## LuPd2Si2 (space group I4/mmm), r2SCAN structure
LAK + Boltzmann transport with a constant mean free path results
remark: not checked against measurements
three-axis average of the transverse orbital MR at a field-mean free path product of 100 T nm: 0.73 %
three-axis average of the transverse orbital MR at a field-mean free path product of 1000 T nm: 25 %
orbital magnetoresistance with field parallel to current (average of three axes, B times mean free path = 100 T nm): 0.35 %
orbital magnetoresistance with field parallel to current (average of three axes, B times mean free path = 1000 T nm): 13 %

## δ′-NbN (space group P63/mmc), r2SCAN structure
PBEsol + Boltzmann transport with a constant mean free path results
remark: not checked against measurements
three-axis average of the transverse orbital MR at a field-mean free path product of 100 T nm: 0.29 %
three-axis average of the transverse orbital MR at a field-mean free path product of 1000 T nm: 19 %
orbital magnetoresistance with field parallel to current (average of three axes, B times mean free path = 100 T nm): 0.021 %
orbital magnetoresistance with field parallel to current (average of three axes, B times mean free path = 1000 T nm): 0.92 %

## Sr3Tl5 (space group Cmcm), r2SCAN-optimized geometry with lattice parameters b < a < c
HSE06 + Boltzmann transport with a constant mean free path results
remark: not checked against measurements
three-axis average of the transverse orbital MR at a field-mean free path product of 100 T nm: 4.5 %
three-axis average of the transverse orbital MR at a field-mean free path product of 1000 T nm: 83 %
orbital magnetoresistance with field parallel to current (average of three axes, B times mean free path = 100 T nm): 2.5 %
orbital magnetoresistance with field parallel to current (average of three axes, B times mean free path = 1000 T nm): 38 %

## L21 Au2ZrIn, r2SCAN-optimized geometry
HSE06 + Boltzmann transport with a constant mean free path results
remark: not checked against measurements
three-axis average of the transverse orbital MR at a field-mean free path product of 100 T nm: 0.31 %
three-axis average of the transverse orbital MR at a field-mean free path product of 1000 T nm: 8.6 %
orbital magnetoresistance with field parallel to current (average of three axes, B times mean free path = 100 T nm): 0.34 %
orbital magnetoresistance with field parallel to current (average of three axes, B times mean free path = 1000 T nm): 8.5 %

## La7Ir3 (space group P6_3mc), r2SCAN-optimized geometry
r2SCAN+SOC + Boltzmann transport with a constant mean free path results
remark: not checked against measurements
three-axis average of the transverse orbital MR at a field-mean free path product of 100 T nm: 7.2 %
three-axis average of the transverse orbital MR at a field-mean free path product of 1000 T nm: 140 %
orbital magnetoresistance with field parallel to current (average of three axes, B times mean free path = 100 T nm): 2.9 %
orbital magnetoresistance with field parallel to current (average of three axes, B times mean free path = 1000 T nm): 36 %

## ZrCuSiAs (space group P4/nmm), r2SCAN-optimized geometry
r2SCAN+SOC + Boltzmann transport with a constant mean free path results
remark: not checked against measurements
three-axis average of the transverse orbital MR at a field-mean free path product of 100 T nm: 2.9 %
three-axis average of the transverse orbital MR at a field-mean free path product of 1000 T nm: 99 %
orbital magnetoresistance with field parallel to current (average of three axes, B times mean free path = 100 T nm): 1.4 %
orbital magnetoresistance with field parallel to current (average of three axes, B times mean free path = 1000 T nm): 46 %

## CrGa4 (space group Im-3m), r2SCAN structure
PBEsol + Boltzmann transport with a constant mean free path results
remark: not checked against measurements
three-axis average of the transverse orbital MR at a field-mean free path product of 100 T nm: 3.1 %
three-axis average of the transverse orbital MR at a field-mean free path product of 1000 T nm: 140 %
orbital magnetoresistance with field parallel to current (average of three axes, B times mean free path = 100 T nm): 0.97 %
orbital magnetoresistance with field parallel to current (average of three axes, B times mean free path = 1000 T nm): 12 %

## LuNiPb (space group P-62m), r2SCAN-optimized geometry
r2SCAN + Boltzmann transport with a constant mean free path results
remark: not checked against measurements
three-axis average of the transverse orbital MR at a field-mean free path product of 100 T nm: 1.2 %
three-axis average of the transverse orbital MR at a field-mean free path product of 1000 T nm: 39 %
orbital magnetoresistance with field parallel to current (average of three axes, B times mean free path = 100 T nm): 0.56 %
orbital magnetoresistance with field parallel to current (average of three axes, B times mean free path = 1000 T nm): 15 %

## BaSb3 (space group C2/m), structure relaxed with r2SCAN, axes chosen so that a > b > c
LAK + Boltzmann transport with a constant mean free path results
remark: not checked against measurements; without dispersion, so weakly bound layers or chains may lie too far apart; its Fermi surface is small, so slight doping could change this greatly
three-axis average of the transverse orbital MR at a field-mean free path product of 100 T nm: 3.0 %
three-axis average of the transverse orbital MR at a field-mean free path product of 1000 T nm: 110 %
orbital magnetoresistance with field parallel to current (average of three axes, B times mean free path = 100 T nm): 1.3 %
orbital magnetoresistance with field parallel to current (average of three axes, B times mean free path = 1000 T nm): 12 %

## LuB2C (space group Pbam), r²SCAN geometry, c < a < b setting
LAK + Boltzmann transport with a constant mean free path results
remark: not checked against measurements
three-axis average of the transverse orbital MR at a field-mean free path product of 100 T nm: 1.2 %
three-axis average of the transverse orbital MR at a field-mean free path product of 1000 T nm: 28 %
orbital magnetoresistance with field parallel to current (average of three axes, B times mean free path = 100 T nm): 0.59 %
orbital magnetoresistance with field parallel to current (average of three axes, B times mean free path = 1000 T nm): 19 %

## Ca3Hg2 (space group P4/mbm), r2SCAN structure
LAK + Boltzmann transport with a constant mean free path results
remark: not checked against measurements
three-axis average of the transverse orbital MR at a field-mean free path product of 100 T nm: 4.7 %
three-axis average of the transverse orbital MR at a field-mean free path product of 1000 T nm: 64 %
orbital magnetoresistance with field parallel to current (average of three axes, B times mean free path = 100 T nm): 2.0 %
orbital magnetoresistance with field parallel to current (average of three axes, B times mean free path = 1000 T nm): 24 %

## Ta3AlC2 (space group P6_3/mmc), r2SCAN-optimized geometry
r2SCAN+SOC + Boltzmann transport with a constant mean free path results
remark: not checked against measurements
three-axis average of the transverse orbital MR at a field-mean free path product of 100 T nm: 5.8 %
three-axis average of the transverse orbital MR at a field-mean free path product of 1000 T nm: 280 %
orbital magnetoresistance with field parallel to current (average of three axes, B times mean free path = 100 T nm): 0.90 %
orbital magnetoresistance with field parallel to current (average of three axes, B times mean free path = 1000 T nm): 9.3 %

## Zr5Pb3Sn (space group P63/mcm), r2SCAN structure
PBEsol + Boltzmann transport with a constant mean free path results
remark: not checked against measurements
three-axis average of the transverse orbital MR at a field-mean free path product of 100 T nm: 5.2 %
three-axis average of the transverse orbital MR at a field-mean free path product of 1000 T nm: 91 %
orbital magnetoresistance with field parallel to current (average of three axes, B times mean free path = 100 T nm): 2.3 %
orbital magnetoresistance with field parallel to current (average of three axes, B times mean free path = 1000 T nm): 27 %

## Pt3Sb2 (space group Ibam), r2SCAN structure, axes c < a < b
r2SCAN + Boltzmann transport with a constant mean free path results
remark: not checked against measurements
three-axis average of the transverse orbital MR at a field-mean free path product of 100 T nm: 2.6 %
three-axis average of the transverse orbital MR at a field-mean free path product of 1000 T nm: 66 %
orbital magnetoresistance with field parallel to current (average of three axes, B times mean free path = 100 T nm): 1.0 %
orbital magnetoresistance with field parallel to current (average of three axes, B times mean free path = 1000 T nm): 19 %

## HfOsSi (space group Ima2), r²SCAN geometry, c < a < b setting
r2SCAN + Boltzmann transport with a constant mean free path results
remark: not checked against measurements
three-axis average of the transverse orbital MR at a field-mean free path product of 100 T nm: 1.8 %
three-axis average of the transverse orbital MR at a field-mean free path product of 1000 T nm: 40 %
orbital magnetoresistance with field parallel to current (average of three axes, B times mean free path = 100 T nm): 0.44 %
orbital magnetoresistance with field parallel to current (average of three axes, B times mean free path = 1000 T nm): 9.4 %

## TaFeP (space group Pnma), r2SCAN-optimized geometry with lattice parameters b < a < c
r2SCAN + Boltzmann transport with a constant mean free path results
remark: not checked against measurements
three-axis average of the transverse orbital MR at a field-mean free path product of 100 T nm: 1.4 %
three-axis average of the transverse orbital MR at a field-mean free path product of 1000 T nm: 54 %
orbital magnetoresistance with field parallel to current (average of three axes, B times mean free path = 100 T nm): 0.65 %
orbital magnetoresistance with field parallel to current (average of three axes, B times mean free path = 1000 T nm): 14 %

## Ru2P (space group Pnma), r2SCAN structure, axes b < a < c
HSE06 + Boltzmann transport with a constant mean free path results
remark: not checked against measurements
three-axis average of the transverse orbital MR at a field-mean free path product of 100 T nm: 2.6 %
three-axis average of the transverse orbital MR at a field-mean free path product of 1000 T nm: 75 %
orbital magnetoresistance with field parallel to current (average of three axes, B times mean free path = 100 T nm): 1.2 %
orbital magnetoresistance with field parallel to current (average of three axes, B times mean free path = 1000 T nm): 18 %

## Zr3Te (space group I-4), r2SCAN-optimized geometry
r2SCAN + Boltzmann transport with a constant mean free path results
remark: not checked against measurements
three-axis average of the transverse orbital MR at a field-mean free path product of 100 T nm: 3.2 %
three-axis average of the transverse orbital MR at a field-mean free path product of 1000 T nm: 86 %
orbital magnetoresistance with field parallel to current (average of three axes, B times mean free path = 100 T nm): 1.4 %
orbital magnetoresistance with field parallel to current (average of three axes, B times mean free path = 1000 T nm): 23 %

## Lu2Ni12P7 (space group P-6), r2SCAN-optimized geometry
PBEsol + Boltzmann transport with a constant mean free path results
remark: not checked against measurements
three-axis average of the transverse orbital MR at a field-mean free path product of 100 T nm: 2.5 %
three-axis average of the transverse orbital MR at a field-mean free path product of 1000 T nm: 79 %
orbital magnetoresistance with field parallel to current (average of three axes, B times mean free path = 100 T nm): 1.2 %
orbital magnetoresistance with field parallel to current (average of three axes, B times mean free path = 1000 T nm): 25 %

## silver subfluoride (Ag2F) (space group P-3m1), r2SCAN-optimized geometry
PBEsol + Boltzmann transport with a constant mean free path results
remark: not checked against measurements
three-axis average of the transverse orbital MR at a field-mean free path product of 100 T nm: 0.14 %
three-axis average of the transverse orbital MR at a field-mean free path product of 1000 T nm: 10 %
orbital magnetoresistance with field parallel to current (average of three axes, B times mean free path = 100 T nm): 0.034 %
orbital magnetoresistance with field parallel to current (average of three axes, B times mean free path = 1000 T nm): 2.7 %

## CaNiGeH (space group P4/nmm), r2SCAN-optimized geometry
LAK + Boltzmann transport with a constant mean free path results
remark: not checked against measurements
three-axis average of the transverse orbital MR at a field-mean free path product of 100 T nm: 0.94 %
three-axis average of the transverse orbital MR at a field-mean free path product of 1000 T nm: 46 %
orbital magnetoresistance with field parallel to current (average of three axes, B times mean free path = 100 T nm): 0.089 %
orbital magnetoresistance with field parallel to current (average of three axes, B times mean free path = 1000 T nm): 1.9 %

## SrCu2Ge2 (space group I4/mmm), r2SCAN structure
r2SCAN + Boltzmann transport with a constant mean free path results
remark: not checked against measurements
three-axis average of the transverse orbital MR at a field-mean free path product of 100 T nm: 0.69 %
three-axis average of the transverse orbital MR at a field-mean free path product of 1000 T nm: 21 %
orbital magnetoresistance with field parallel to current (average of three axes, B times mean free path = 100 T nm): 0.20 %
orbital magnetoresistance with field parallel to current (average of three axes, B times mean free path = 1000 T nm): 7.1 %

## Ta2Se3 (space group P21/m), r2SCAN structure, axes b < a < c
PBEsol + Boltzmann transport with a constant mean free path results
remark: not checked against measurements
three-axis average of the transverse orbital MR at a field-mean free path product of 100 T nm: 3.6 %
three-axis average of the transverse orbital MR at a field-mean free path product of 1000 T nm: 96 %
orbital magnetoresistance with field parallel to current (average of three axes, B times mean free path = 100 T nm): 2.0 %
orbital magnetoresistance with field parallel to current (average of three axes, B times mean free path = 1000 T nm): 34 %

## Ca2Hg (space group Pnma), r2SCAN structure, axes b < a < c
PBEsol + Boltzmann transport with a constant mean free path results
remark: not checked against measurements
three-axis average of the transverse orbital MR at a field-mean free path product of 100 T nm: 3.3 %
three-axis average of the transverse orbital MR at a field-mean free path product of 1000 T nm: 57 %
orbital magnetoresistance with field parallel to current (average of three axes, B times mean free path = 100 T nm): 2.0 %
orbital magnetoresistance with field parallel to current (average of three axes, B times mean free path = 1000 T nm): 30 %